{"compound": "BiSbV2O8", "space_group": "P2, #3", "system": "ε_biax = +4.5% in the (100) plane", "method": "BEEF-vdW", "strain energy E_s [meV atom⁻¹]": 6.726, "average in-plane stress (tensile positive) [GPa]": 1.559}
{"compound": "Ga2AlP2As", "space_group": "P3m1", "method": "MS0", "E_form [eV/atom]": -0.50}